polar Pca2₁ Hf₀.₅Zr₀.₅O₂ containing B on 12.5% of cation sites together with compensating O-site vacancies on 3.12% of O sites, cell and ions relaxed to zero stress, single Hf₁₄Zr₁₄B₄O₆₂ SQS cell by r2SCAN+rVV10 => effective coordination number of B 3.0, mean bond length at B sites 1.384 Å, effective coordination number of Hf 6.5, mean bond length at Hf sites 2.124 Å, effective coordination number of Zr 6.5, mean bond length at Zr sites 2.133 Å